Q: What does DFT-r2SCAN give for O on C's site with added H near the interface of nitrided SiO2 on the polar faces of 4H-SiC (6.8 Å into 4H-SiC from interface 1, Si face (0001) of 4H-SiC against nitrided SiO2) (remark: one site in one model; shallow levels aren't counted; the passivant doesn't stay bonded at the defect)?
A: The stable charge with the Fermi level at the VBM of 4H-SiC is 1 e and the stable charge with the Fermi level at the CBM of 4H-SiC is 0.00 e.